First-principles data

Formula & Space group & System & Functional & Result \\
\hline
SnGe$_{2}$O$_{6}$ & C2/c, #15 & - & DFT-HSE06 & calculated least direct gap 4.28 eV; calculated band gap with spin-orbit coupling 4.16 eV \\
BaSiN2 & Cmce & (001) surface & G₀W₀@r²SCAN, with the vacuum from r²SCAN & ionisation energy by G0W0 4.49 eV; electron affinity by G0W0 -0.12 eV \\
SrLi$_{3}$P$_{2}$ & C2/m, #12 & - & DFT-r2SCAN & bulk modulus 44 GPa \\
ordered Sc$_{0.5}$Al$_{0.5}$N & Pmc2$_{1}$, #26 & - & DFT-r2SCAN & density 3.42 g/cm³; energy above competing phases 197 meV/atom; cohesive energy 6.01 eV/atom \\